{"formula": "Ge", "case": "interstitial hydrogen (H_i) diffusion, 1- charge state", "xc": "hybrid DFT (HSE06)", "migration barrier in all three dimensions [eV]": 0.64}
{"formula": "(150)-oriented Pb5ZrTi4O15 surface", "sg": "Cmm2, orthorhombic", "case": "terminated by Pb5O5 over ZrTi4O10, from the bulk band edges", "xc": "hybrid DFT (HSE06)", "EA [eV]": 1.98}
{"formula": "Na2PtH6", "sg": "Fm-3m, cubic", "case": "calcium-on-sodium substitution (Ca_Na)", "xc": "r2SCAN with HSE06 band edges", "charge-state transition level (+1/0) referenced to the VBM [eV]": 4.47, "charge-state transition level (+1/0) under the CBM [eV]": 0.13}
{"formula": "Sr2In2O5", "sg": "C2/m, monoclinic", "case": "fluorine-on-oxygen substitution (F_O), 2a site (0, 0, 0), most favorable growth conditions for the defect", "xc": "r2SCAN with HSE06 band edges", "defect formation energy at the valence band maximum (q = +1) [eV]": -2.18, "defect formation energy at the valence band maximum (q = 0) [eV]": 0.83}
{"formula": "DyAl3Cl12", "sg": "P3112, trigonal", "case": "zirconium-on-dysprosium substitution (Zr_Dy)", "xc": "hybrid DFT (HSE06)", "remark": "4f levels left out", "charge-state transition level (+1/0) referenced to the VBM [eV]": 2.48, "charge-state transition level (+1/0) under the CBM [eV]": 3.22, "charge-state transition level (0/-1) referenced to the VBM [eV]": 4.90, "charge-state transition level (0/-1) under the CBM [eV]": 0.80}
{"formula": "MnAl2Te4", "sg": "I-42m", "case": "(001) surface, ending in half a plane of Mn over 2 Te, from the bulk band edges", "xc": "hybrid DFT (HSE06)", "IP [eV]": 6.23}
{"formula": "monoclinic ZrO2", "sg": "P21/c, monoclinic", "case": "defect pair of a magnesium-on-zirconium substitution and a strontium-on-zirconium substitution (Mg_Zr–Sr_Zr)", "xc": "PBE0", "remark": "the host may rearrange around Mg_Zr–Sr_Zr(0); the host may rearrange around Sr_Zr(0)", "binding energy for Mg_Zr[0] + Sr_Zr[0] ⇌ (Mg_Zr–Sr_Zr)[0] (positive if bound) [eV]": 0.92}
{"formula": "AgScP2S6", "sg": "P-31c, trigonal", "case": "phosphorus vacancy defect (v_P)", "xc": "r2SCAN+rVV10 with HSE06 band edges", "no. of unpaired electrons for defect charge +1": 0.00, "no. of unpaired electrons for defect charge 0": 1, "no. of unpaired electrons for defect charge -1": 0.00}